Calculated properties

At the r2SCAN meta-GGA level, CsBaCO3F (P-6m2) shows a lowest Γ-point phonon frequency excluding acoustic modes (imaginary reported as negative) of 68.20 cm⁻¹, a mean electronic dielectric constant ε_∞ of 2.432, a mean long-wavelength refractive index of 1.560 and a Δn (n_e − n_o) of -0.099.

According to revPBE0, ordered AgGaS1.5Te0.5 (C2) (+1.5% biaxial strain in the (010) plane) has a lowest Γ-point phonon frequency excluding acoustic modes (imaginary reported as negative) of 34.41 cm⁻¹.

At the GGA-PBEsol level, RuNi2Ge3 (P4/mmm) shows a lowest Γ-point phonon frequency excluding acoustic modes (imaginary reported as negative) of 77.41 cm⁻¹.

According to r2SCAN meta-GGA, BaTiMnP2O (Pmmm) has a calculated density of 4.736 g/cm3, a mean nearest-neighbour distance of 2.411 Å, an a-axis length of 3.938 Å, a cell length c of 6.908 Å and an average distance from the P site to its 4 nearest neighbors of 2.580 Å.

At the DFT-LDA level, TiCoAl (I4mm) (-1% uniaxial strain along [001]) shows a calculated band gap E_g of 0.00 eV.

According to OFR2, LaNiZnGe (R3m) has a mean atomic volume of 19.2 A^3/atom.

At the BLYP level, Ru2CoAl4 (R-3m) (-2% uniaxial strain along [11-20]) shows a N(E) within ~0.2 eV of E_F of 0.503 states/eV per atom.

According to GFN1-xTB (tight binding), ordered BeTe0.75Se0.25 (Amm2) has a lowest Γ-point phonon frequency excluding acoustic modes (imaginary reported as negative) of 41.14 cm⁻¹.

According to HSE06 hybrid DFT, ordered Mg0.25Cd0.75S0.5Se0.5 (R3m) (+2% biaxial strain in the (0001) plane) has a lowest Γ-point phonon frequency excluding acoustic modes (imaginary reported as negative) of 32.69 cm⁻¹.

At the r²SCAN+D3(BJ)-ATM level, ordered K0.5Li0.5SnBr3 (R3) shows a calculated band gap E_g of 2.50 eV.

At the DFT-LDA level, Nb2In (I4/mmm) shows a N(E) within ~0.2 eV of E_F of 0.897 states/eV per atom and an average v_F of 3.342 10⁵ m/s.

According to GGA-PBEsol, ZnNiSb2 (P-3m1) has a calculated band gap E_g of 0.00 eV.

At the HISS level, Sn7Ge6Si3 (Pm) shows a calculated band gap E_g of 0.00 eV.

At the HSE06 hybrid DFT level, MgV2Te4 (C2/m) shows a mean atomic volume of 25.6 A^3/atom.

At the GGA-PBEsol level, BeZnS2 (Cm) shows a static ε_r of 8.3.

At the PET-OMat-S (machine-learned potential) level, ordered HfGeSe0.25S0.75 (I4mm) shows a Voigt–Reuss–Hill shear modulus of 75.78 GPa, a modulus of elasticity (Hill average) of 187.6 GPa, a maximum phonon frequency at Γ (simulation cell) of 286.1 cm⁻¹, a ΔH_mix relative to HfGeSe (P4/nmm) and HfGeS (P4/nmm) of 10.06 meV per atom, a Poisson's ratio (Hill) of 0.237 and a longitudinal wave velocity of the polycrystalline aggregate of 4.915 km s⁻¹.

At the HSE06 hybrid DFT level, Na2HfSeO6 (R-3) (on the lattice of Na2HfTeO6) shows a lowest Γ-point phonon frequency excluding acoustic modes (imaginary reported as negative) of 49.82 cm⁻¹.

According to r2SCAN meta-GGA, TaV3Ga4 (Cm) (remark: doubtful: the cell and its end members may not have kept one structure) has a ΔH_mix relative to TaGa (Cmcm) and VGa (Cmcm) of 43.45 meV per atom.

At the GGA-PBEsol level, Sc2Se2Te (Immm) shows a bulk modulus B_0 of 45 GPa.

At the SevenNet-0 (machine-learned potential) level, Mg2HfTaN4 (P2/m) shows a lowest Γ-point phonon frequency excluding acoustic modes (imaginary reported as negative) of 78.60 cm⁻¹.

At the GGA-PBEsol level, LaPdZnGa2 (I-4m2) (remark: without LO-TO splitting) shows a highest Γ-point phonon frequency of 217 cm⁻¹.

According to r2SCAN meta-GGA, Ga2AlAsP4 (Amm2) has a formation energy from the elements of -0.25 eV per atom.

According to OFR2, ZrNiCu4 (F-43m) has a mean atomic volume of 12.8 A^3/atom.

According to GGA-PBEsol, Mn3FeAl4 (P4/mmm) has a highest spin magnetic moment among all atomic sites of 2.037 Bohr magnetons.